Calculated properties

## TcBr3 in Pmmn
r2SCAN+rVV10 results
electron effective mass: 2.10 m_e

## BaMg in Pm-3m
r2SCAN results
volume: 42.0 Å³/atom

## Sr2MgZn3Sn4 in P-4m2
r2SCAN results
interband ε2 (0.5 eV): 19
interband ε2 (0.75 eV): 15
interband ε2 (1 eV): 11
interband ε2 (1.25 eV): 8.5
interband ε2 (1.5 eV): 15
interband ε2 (2 eV): 22

## PdAgAu in C2/m
r2SCAN results
mean Bader basin volume (Pd): 15.9 Å³
mean Bader basin volume (Ag): 15.6 Å³
mean Bader basin volume (Au): 18.0 Å³

## MoSb4O12 in I4/mmm
r2SCAN+U results
mean spins with what they induce (Mo): 2 μB

## Lu5GaS9 in P-1
r2SCAN results
electron mass (at 16° from a): 0.37 m_e
electron mass (at 3° from b): 0.61 m_e
electron mass (at 7° from the normal to the ab plane): 1.4 m_e

## Ca2Pt4AgSn3 in P-4m2
r2SCAN results
nearest neighbours (Pt–Sn): 2.58 Å
nearest neighbours (Pt–Ag): 2.74 Å
nearest neighbours (Ca–Pt): 3.22 Å

## Ba3Al3N5 in P-1
r2SCAN results
electron effective mass: 1.30 m_e

## Rh5Zn4Ge in P4/mmm
r2SCAN results
permittivity at 633 nm (ε1): -1.8
permittivity at 633 nm (ε2): 17

## Sr3Au9In2 in Immm
r2SCAN results
plasma frequency: 4.25 eV
rms Fermi velocity: 6.97 ×10⁵ m/s
resistivity times mean free path: 20.6 ×10⁻¹⁶ Ω m²
lowest plasma frequency: 3.60 eV
highest plasma frequency: 5.00 eV
resistivity times mean free path along best axis: 15.3 ×10⁻¹⁶ Ω m²

## Li2ZnSi in P6_3/mmc
r2SCAN results
shear modulus: 46.1 GPa
Young's modulus: 105 GPa
Poisson ratio: 0.14
density: 2.85 g/cm³
hydrostatic bulk modulus: 46.0 GPa
universal anisotropy index: 0.86

## Na2BaThF8 in C2
r2SCAN results
field gradient Vzz (Ba): 7.90 ×10²¹ V/m²
field gradient's asymmetry (Ba): 0.48
quadrupole coupling size (Ba): 45.1 MHz
highest NQR line (Ba): 23.4 MHz
field gradient Vzz (Th): 25.4 ×10²¹ V/m²
field gradient's asymmetry (Th): 0.16